DFT results

When Sr4AuN2Cl in P2/m, #10 is calculated with HSE06, the calculated least direct gap is 1.65 eV.

We ran r2SCAN on Cs$_{2}$ThMoO$_{6}$ in Fm$\bar{3}$m and found that its net magnetic moment is 0.00 μB/atom.

We ran r2SCAN+U+rVV10 on Ruddlesden-Popper Sr$_{3}$Cr$_{2}$O$_{7}$ and found that its formation energy is -2.75 eV/atom.

We ran HSE06 on LiLaTiO4 in I4mm and found that its calculated least direct gap is 4.14 eV, its density is 4.87 g/cm³ and its energy above competing phases is 118 meV/atom.